Computed values

crystal  case  functional  remark  result
an N vacancy with added 2 H near the interface of Al2SiO5 on GaN(0001)  1.5 Å into the GaN from interface 1, the Ga face, (0001), of GaN against Al2SiO5  r2SCAN  one site in one model; the defect moves or rebonds away from this site; includes a wider rearrangement of the stack; not checked against measurements  E_b relative to 2 free H atoms (positive if bound), at fixed charge q = +3 3.36 eV; E_b relative to 2 free H atoms (positive if bound), at fixed charge q = +2 3.60 eV; E_b relative to 2 isolated H atoms (E_b > 0 if bound), E_F at midgap of GaN 3.36 eV
V_O + 2 H near the m-HfO₂(001)/a-SiO₂ interface  distance to interface 1 = 2.5 Å, in m-HfO₂  HISS  one site in one model; the passivant doesn't stay bonded at the defect; its depth differs with its charge; not checked against measurements  binding energy (positive if bound) relative to 2 free H atoms (Fermi level at the VBM of monoclinic HfO2) 11.00 eV
regular Sn-Al bond with added 2 H near the interface of amorphous Al2O3 on SnO(001)  at a depth of 0.7 Å in the SnO from interface 1  r2SCAN+rVV10  one site in one model; not checked against measurements  E_b relative to 2 free H atoms (positive if bound), at fixed charge q = 0 3.44 eV
an N vacancy with added 2 H near the interface of Si3N4 on the polar faces of GaN  1.4 Å into the GaN from interface 1, the Ga face, (0001), of GaN against Si3N4  HSE06  one site in one model; the passivant doesn't stay bonded at the defect; its depth differs with its charge; not checked against measurements  E_b relative to 2 free H atoms (positive if bound), at fixed charge q = +3 7.35 eV; E_b relative to 2 free H atoms (positive if bound), at fixed charge q = +2 5.73 eV; energy to remove 2 H atoms to the free-atom limit, Fermi level at the top of the GaN valence band 7.35 eV; E_b relative to 2 isolated H atoms (E_b > 0 if bound), E_F at midgap of GaN 5.03 eV
missing sulfur atom with 2 added hydrogen atoms near the monolayer-MoS₂/amorphous-HfO₂ interface  z = 1.5 Å into the MoS₂ monolayer, with z = 0 at interface 1  HISS  one site in one model; the passivant doesn't stay bonded at the defect; a broken-symmetry spin state; its depth differs with its charge; not checked against measurements  E_b relative to 2 free H atoms (positive if bound), at fixed charge q = +1 8.38 eV; binding energy (positive if bound) relative to 2 free H atoms (Fermi level at mid-gap of monolayer MoS2) 7.52 eV
an O vacancy with added 2 H near the interface of orthorhombic Hf0.5Zr0.5O2(100) on amorphous Al2O3  0.7 Å into the amorphous Al2O3 from interface 1  HSE06  one site in one model; not checked against measurements  E_b relative to 2 free H atoms (positive if bound), at fixed charge q = +1 3.99 eV; E_b relative to 2 free H atoms (positive if bound), at fixed charge q = 0 6.06 eV; binding energy (positive if bound) relative to 2 free H atoms (Fermi level at the CBM of orthorhombic Hf0.5Zr0.5O2) 6.06 eV
N vacancy with added 2 H near the interface of pseudomorphic Al0.25Ga0.75N on GaN(0001)  1.6 Å deep in GaN, interface 1, Ga-face (0001) GaN/Al₀.₂₅Ga₀.₇₅N  r2SCAN  one site in one model; not checked against measurements  E_b relative to 2 free H atoms (positive if bound), at fixed charge q = +1 4.41 eV; E_b relative to 2 free H atoms (positive if bound), at fixed charge q = 0 4.08 eV; E_b relative to 2 free H atoms (positive if bound), at fixed charge q = -1 4.09 eV; E_b relative to 2 isolated H atoms (E_b > 0 if bound), E_F at midgap of GaN 4.41 eV; E_b(2 H), free-atom reference, positive if bound, E_F at E_C(GaN) 4.41 eV
V_O + 2H defect close to the Al₂O₃/GaN(0001) interface  1.1 Å inside the a-Al₂O₃ layer, measured from interface 1 with the Ga-face (0001) of GaN  HISS  one site in one model; not checked against measurements  E_b relative to 2 free H atoms (positive if bound), at fixed charge q = 0 5.52 eV; E_b(2 H), free-atom reference, positive if bound, E_F at E_C(GaN) 5.52 eV